Crystal  Method  Stretched N-Si bond length in the TS geometry (bond breaking) [Å]  Magnitude of the TS imaginary frequency with the slab atoms held fixed [1/cm]  q_Bader(ads) at the TS [e]  ΔZPE‡ (forward) [eV]
breakdown of SiF2N(CH3)2 already adsorbed on Co/Si-terminated CoSi(100) into N(CH3)2* and SiF2*  rev-vdW-DF2  2.72  231  -0.45  -0.04